DFT results

Crystal & Symmetry & Theory & Cell volume per atom [Å³ per atom] \\
\hline
ZnCdSnO₃ & P4mm & r2SCAN+D3(BJ) & 16 \\